{"compound": "otherwise H-covered Si(110)", "system": "reaction H2S(g) → SH* + H* (dissociative adsorption) at two bonded surface atoms (bare Si and bare Si), 1.25 nm² cell", "method": "RPBE//r2SCAN+rVV10", "remark": "r2SCAN+rVV10 missed its lab check on barriers", "forward reaction barrier from the adsorbed state [eV]": 0.13, "ΔE‡ measured from the infinitely separated reactants [eV]": -0.15, "ΔE‡_rev [eV]": 1.93}